{"formula": "In₂Se₂S", "sg": "I4₁md", "xc": "DFT (r2SCAN)", "magnetization M [μB per atom]": 0.00}
{"formula": "Sc2Zr3Si3", "sg": "P63/mcm", "xc": "DFT-PBEsol", "magnetization M [μB per atom]": 0.00}
{"formula": "ZnAs2", "sg": "I4122", "xc": "DFT (r2SCAN)", "magnetization M [μB per atom]": 0.00}
{"formula": "V₃AsN", "sg": "Cmcm", "xc": "DFT-PBE", "magnetization M [μB per atom]": 0.00}
{"formula": "niobium(IV) oxychloride", "sg": "Pmn2₁", "xc": "r2SCAN+rVV10", "magnetization M [μB per atom]": 0.00}
{"formula": "Ca2NbO3N", "sg": "Pca21", "xc": "DFT (r2SCAN)", "magnetization M [μB per atom]": 0.00}
{"formula": "Ca₂In₅Si", "sg": "P4/mmm", "xc": "DFT (r2SCAN)", "magnetization M [μB per atom]": 0.00}
{"formula": "Li₂PdAu", "sg": "P4/mmm", "xc": "DFT (r2SCAN)", "magnetization M [μB per atom]": 0.00}
{"formula": "RbInH3", "sg": "Pm-3m", "xc": "DFT (r2SCAN)", "magnetization M [μB per atom]": 0.00}
{"formula": "LiHf2Re", "sg": "Fm-3m", "xc": "DFT (r2SCAN)", "magnetization M [μB per atom]": 0.00}
{"formula": "La₂NiPt", "sg": "Amm2", "xc": "DFT (r2SCAN)", "magnetization M [μB per atom]": 0.00}
{"formula": "Pb₂(CO₃)(SeO₃)", "sg": "R3m", "xc": "r2SCAN+rVV10", "magnetization M [μB per atom]": 0.00}